Calculations on the gas-phase reaction NbBr$_5$ + HCl → NbBr$_4$Cl + HBr with CCSD(T)//ωB97X-D3(BJ) (remark: the same calculation in ωB97M-V missed its lab check on activation energies; its basis overbinds saddles with such heavy atoms, so the barrier is probably too low) yield an enthalpic barrier at 298 K from infinitely separated reactants along the singlet reaction path of 19.6 kJ/mol.